Calculated properties

bixbyite indium oxide [Ia$\bar{3}$], complex of N replacing O and interstitial H, charge +1, spin 1/2, about C1 symmetry, nucleus: In with 4 O at 2.07 to 2.23 Å and 1 N at 2.15 Å, 2.15 Å from the atom with the most spin by HSE06 (remark: this charge is never the stable one; the isotropic part lacks core polarization) -> smallest-magnitude principal component of the indium-115 hyperfine interaction -199 MHz, principal ¹¹⁵In hyperfine coupling constant of intermediate magnitude -201 MHz, A(¹¹⁵In) principal value (largest in magnitude) -211 MHz